Calculated properties

| compound | symmetry | case | method | remark | result |
|---|---|---|---|---|---|
| 4H-SiC | P6$_{3}$mc, hexagonal | Ti$_\text{Si}$-P$_\text{C}$ pair, 4H polytype, charge 0, spin 1/2, on the quasi-cubic site of C and the quasi-cubic site of Si, about Cs symmetry, nucleus: Si with 4 C at 1.83 to 1.90 Å, 3.23 Å from the atom with the most spin, mean of 2 alike | HSE06 | not fully relaxed | net spin on the atom (in its Voronoi cell) 0.006 electrons; net s spin on the atom (in its PAW sphere) 0.002 electrons; net p spin on the atom (in its PAW sphere) 0.002 electrons |
| orthorhombic HfO$_{2}$ | Pca2$_{1}$, orthorhombic | N$_\text{O}$-F$_\text{O}$ pair, charge +1, spin 1/2, on the O site with 3 Hf at a mean 2.10 Å and the O site with 3 Hf at a mean 2.10 Å, about C1 symmetry, nucleus: F with 3 Hf at 2.13 to 2.34 Å, part of the defect, 2.86 Å from the atom with the most spin | r2SCAN on HSE06 geometries | the electron may be partly the host's own | net spin on the atom (in its Voronoi cell) -0.002 electrons |